Calculated properties

Q: What does MS-B86bl give for rhombohedral Ir4Sb4TeS3 [R3, no. 146] (remark: doubtful)?
A: The conduction-band effective mass is 0.73 mₑ.

Q: What does rSCAN give for triclinic GaAlSTeSe [P1, no. 1] (-0.5% biaxial strain in the (100) plane)?
A: The conduction-band effective mass is 0.32 mₑ.

Task: estimate the r2SCAN result for tetragonal Cu2GaAsSe4 [I-4, no. 82].
Answer: conduction-band effective mass 0.51 mₑ

Task: estimate the HISS result for C8H10N2 [P21/c] (at 2 GPa) (remark: doubtful).
Answer: conduction-band effective mass 1.38 mₑ

Task: estimate the SG4 result for orthorhombic Ca3SnF2 [Cmcm, no. 63] (at 1 GPa) (remark: doubtful).
Answer: conduction-band effective mass 0.44 mₑ

Q: What does TASK give for orthorhombic AgC2N3 [Cmcm, no. 63] (+2% uniaxial strain along [001])?
A: The conduction-band effective mass is 0.46 mₑ.

Q: What does r2SCAN give for orthorhombic In2Al2AsSb3 [Fmm2, no. 42] (remark: doubtful)?
A: The conduction-band effective mass is 0.14 mₑ.

Q: What does r2SCAN give for MgP2O6 [P-31m]?
A: The conduction-band effective mass is 0.46 mₑ.

Q: What does HSE06 give for trigonal LiHf2N3 [P-3m1, no. 164]?
A: The conduction-band effective mass is 0.58 mₑ.

Q: What does SCAN give for rhombohedral BN (+4.5% shear strain between [1-100] and [11-20])?
A: The conduction-band effective mass is 0.48 mₑ.

Q: What does HSE06 give for Cs2AuBi [Cmcm] (+1.5% biaxial strain in the (100) plane)?
A: The conduction-band effective mass is 0.22 mₑ.

Task: estimate the r2SCAN result for monoclinic K6H4ClF [C2/m, no. 12].
Answer: conduction-band effective mass 0.55 mₑ